{"compound": "amorphous Si3N4 with 4.3 NH2 and 4.3 NH per nm²", "system": "reaction N-H* + PCl3 → N-PCl2* + HCl, 1.16 nm² cell, gas at 10 Pa", "method": "transition-state theory on optB88-vdW//r²SCAN+rVV10", "remark": "r2SCAN+rVV10 missed its lab check on sticking probabilities; its edge-sharing tetrahedra may be unusually reactive; one patch of a glass that a learned potential made; the adsorbed by-product has given its proton to another atom; the adsorbed molecule has a nearly broken bond; the slab has a lower form", "log10 of the net rate per site in s⁻¹, ignoring competing reactions (150 °C)": 4.3, "log10 of the net rate per site in s⁻¹, ignoring competing reactions (250 °C)": 4.3, "log10 of the net rate per site in s⁻¹, ignoring competing reactions (350 °C)": 4.1, "log10 of the net rate per site in s⁻¹, ignoring competing reactions (450 °C)": 3.7}